Calculated properties

monoclinic Lu4SO7 (#8)
functional: r2SCAN+D4
static permittivity: 13.6

orthorhombic Cs3RbPd2H4 (#38)
functional: DFT-PBEsol
remark: doubtful
static permittivity: 10.8

trigonal KMgSbBr6 (#149)
functional: DFT-PBEsol
static permittivity: 9.2

monoclinic ScGaIn2N4 (#6)
functional: DFT-PBEsol
remark: doubtful
static permittivity: 12.6